DFT results

HSE06 hybrid DFT run on SiO2 (space group P212121), -1% biaxial strain in the (010) plane finished: calculated energy gap = 7.57 eV; vs lab value: unstrained SiO2 (amorphous, fused silica): band gap 8.9 eV